Within r2SCAN, barium strontium niobium oxide (Ba2SrNbO6) (P21/c, No. 14) is found to have an incompressibility of 102 GPa.

Within r2SCAN, CuAl intermetallic (P6/mmm, No. 191) is found to have an incompressibility of 116 GPa.

Within r2SCAN, Ta2O9S2 (P21/c, No. 14) is found to have an incompressibility of 73 GPa.

iron titanium telluride (FeTi4Te8) (C2/m, No. 12) was studied in r2SCAN+rVV10, where its incompressibility equals 46 GPa.

calcium ruthenium arsenide (CaRu2As2) (I4/mmm, No. 139) was studied in r2SCAN, where its incompressibility equals 104 GPa.

Within r2SCAN, Mg2RhAg (P4/mmm) is found to have an incompressibility of 98 GPa.

Within r2SCAN, La2NiCuZn4 intermetallic (Amm2, No. 38) is found to have an incompressibility of 74 GPa.

scandium indium aluminum oxide (ScIn2AlO6) (R3, No. 146) was studied in r2SCAN, where its incompressibility equals 189 GPa.

Within r2SCAN, Co2CaSiC (Cmcm, No. 63) is found to have an incompressibility of 150 GPa.

Pt3Ga intermetallic (P4/mbm, No. 127) was studied in r2SCAN, where its incompressibility equals 234 GPa.

Within r2SCAN, PbVO6P (P21/c, No. 14) is found to have an incompressibility of 79 GPa.

Within r2SCAN, Ag2O3 (Fdd2) is found to have an incompressibility of 95 GPa.

tantalum vanadium telluride (Ta2VTe6) (C2/m, No. 12) was studied in r2SCAN+rVV10, where its incompressibility equals 29 GPa.

C23H34O3 (P1, No. 1) was studied in r2SCAN+rVV10, where its incompressibility equals 14 GPa.

PbTiO3 (P21/m) was studied in r2SCAN+rVV10, where its incompressibility equals 61 GPa. As measured, PbTiO3 (tetragonal perovskite, P4mm) has a bulk modulus of 88 GPa (single crystal, Brillouin light scattering).

Within r2SCAN, barium manganese copper arsenide (BaMnCuAs2) (I-4m2, No. 119) is found to have an incompressibility of 58 GPa.